With r2SCAN+rVV10, we obtain for a (101̄1) slab of cesium indium bromide Cs₃In₂Br₉ (#194) (terminated by Br (out of CsBr), with Cs (out of CsBr) and Cs₂Br₆ beneath) a surface energy γ of 0.22 J/m².
With r2SCAN+U+rVV10, we obtain for Mo₂NCl₇ (101̄) (#2) (terminated by half a plane of N, with 2 Cl, 2 Cl, MoCl₂, Mo, 2 Cl, Mo, MoCl₂, 2 Cl, 2 Cl, 2 N, 2 Cl, 2 Cl, MoCl₂ and Mo beneath) a surface energy γ of 0.29 J/m².
With r2SCAN, we obtain for C14 Laves phase Mg₂Cu₃Si (101̄0) (Mg₂Cu-terminated, with 2 Cu beneath) a surface energy γ of 1.33 J/m².
With r2SCAN+rVV10, we obtain for the (100) surface of rock-salt ScBi (Fm-3m) (ending in ScBi over ScBi) a surface energy γ of 0.68 J/m².
With r2SCAN, we obtain for a (001) slab of Ca₂YW₂O₈(AsO₄) (#88) (terminated by 2 O, with Ca beneath) a surface energy γ of 0.53 J/m².
With r2SCAN, we obtain for orthorhombic perovskite copper selenite (101) (O-terminated, with 2 Se, 2 O and 2 O beneath) a surface energy γ of 0.50 J/m².
With r2SCAN+rVV10, we obtain for a (101) slab of lithium strontium antimonide LiSrSb (#62) (Sb-terminated, with 2 Sr beneath) a surface energy γ of 0.78 J/m².
With r2SCAN, we obtain for D023 MnPd₃ (114) (MnPd₃-terminated, with MnPd₃ beneath) a surface energy γ of 1.51 J/m².
Calculations on a (1̄11) slab of nickel palladium silicide Ni₇PdSi₈ (#2) (NiPdSi₂-terminated, with 2 Ni beneath) with r2SCAN yield a surface energy γ of 1.65 J/m².
With r2SCAN, we obtain for the (10-1) surface of alpha-Zr2O(PO4)2 (C2/m) (ending in ZrO3 over O) a surface energy γ of 0.55 J/m².
Calculations on the (10-10) surface of Cr2P (P-62m) (ending in Cr over P) with r2SCAN yield a surface energy γ of 1.50 J/m².
With r2SCAN, we obtain for IrSiSe (100) (#14) (Se-terminated, with Ir beneath) a surface energy γ of 0.77 J/m².